DFT results

MnBa<sub>2</sub>SO<sub>6</sub> (P4/mmm) by PBEsol+DMFT (remark: not the ground state) → largest paramagnetic-state d-shell local moment at long times 3.997 Bohr magnetons, max. d-shell μ<sub>inst</sub> 4.102 Bohr magnetons
FeCo (C2/m), +3% equibiaxial strain in (001), other strain components zero by PBEsol+DMFT → largest paramagnetic-state d-shell local moment at long times 0.922 Bohr magnetons, max. d-shell μ<sub>inst</sub> 2.054 Bohr magnetons, mass enhancement m*/m 1.978
MnFe8Pt3 (P2/m) by PBEsol+DMFT (remark: not the ground state) → largest paramagnetic-state d-shell local moment at long times 3.087 Bohr magnetons, max. d-shell μ<sub>inst</sub> 3.383 Bohr magnetons
CuPt<sub>5</sub>Co<sub>4</sub> (P4/mmm), (001) plane strained biaxially by +1% by PBEsol+DMFT → largest paramagnetic-state d-shell local moment at long times 1.356 Bohr magnetons, max. d-shell μ<sub>inst</sub> 1.830 Bohr magnetons, mass enhancement m*/m 2.865